DFT results

At the r2SCAN+rVV10 level, a substrate-free Hf₀.₅Zr₀.₅O₂ film with a thickness of 8 cation layers, cut parallel to the (101) plane of the polar Pca21 crystal (polar axis c, Hf and Zr in alternate planes, with 2 H2O taken up on each face per 37 Å² cell) (remark: not checked against measurements; it may have no barrier to the lower form; only metastable) shows a mean bond distance of H₂O with 1 neighboring cation at the surface with negative polarization charge of 2.27 Å and an average QTAIM charge of H₂O with 1 cation neighbor at the surface with negative polarization charge of 0.02 e.